## ilmenite nickel titanate
HSE06 results
remark: of the electrons alone, at long wavelengths
refraction index: 2.25
Δn: 0.147

## scheelite-type SrMoO4 (space group I41/a)
PBEsol results
remark: of the electrons alone, at long wavelengths
refraction index: 1.94
Δn: 0.00743
observed: refractive index 1.91 (at 589 nm)

## Cs2W3O9(TeO3) (space group P63)
LDA results
remark: of the electrons alone, at long wavelengths
refraction index: 2.19
Δn: 0.137

## chalcopyrite copper gallium sulfide (space group I-42d, No. 122)
r2SCANh results
remark: of the electrons alone, at long wavelengths
refraction index: 2.58
Δn: 0.00716
observed: refractive index 2.67 (chalcopyrite), size of the birefringence 0.0057 (ne < no)

## perovskite potassium magnesium fluoride (space group Pm-3m, No. 221)
revPBE+D3 results
remark: of the electrons alone, at long wavelengths
refraction index: 1.43
Δn: 0.000
observed: refractive index 1.404 (at 632.8 nm)

## lithium tetraborate (Li2B4O7) (space group I41cd, No. 110), r2SCAN-D4 optimized structure
r2SCAN results
remark: of the electrons alone, at long wavelengths
refraction index: 1.59
Δn: 0.0537
observed: refractive index 1.605 (diomignite, at 589 nm, in the basal plane), size of the birefringence 0.055 (at 1014 nm)

## bismuth telluroiodide (BiTeI) (space group P3m1, No. 156)
r2SCAN+D3 results
remark: of the electrons alone, at long wavelengths
refraction index: 3.22
Δn: 0.781

## tremolite (Ca2Mg5Si8O24H2)
r2SCAN results
remark: of the electrons alone, at long wavelengths
refraction index: 1.62
Δn: 0.0308
observed: refractive index 1.616 (tremolite, single crystal, at 589 nm, single listed index), size of the birefringence 0.026 (tremolite, at 589 nm)

## gallium nitride (GaN), with r2SCAN cell and atomic positions
r2SCAN with independent particles and G0W0's gap, at long wavelengths results
refraction index: 2.19
Δn: 0.0247
observed: refractive index 2.4 (wurtzite, at 555 nm, 300 K)

## rock-salt LiCl (space group Fm-3m)
PBE+D3 results
remark: of the electrons alone, at long wavelengths
refraction index: 1.74
Δn: 0.000
observed: refractive index 1.662 (at 589 nm, 298 K)

## cubic lithium iodide
r2SCAN+D3 results
remark: of the electrons alone, at long wavelengths
refraction index: 1.97
Δn: 0.000
observed: refractive index 1.95 (Eu-activated)

## lithium metagermanate (Li2GeO3) (space group Cmc21, No. 36), with r2SCAN cell and atomic positions
r2SCAN with independent particles and HSE06's gap, at 589 nm results
refraction index: 1.69
Δn: 0.0289
observed: refractive index 1.73 (orthorhombic, at 589 nm, single value)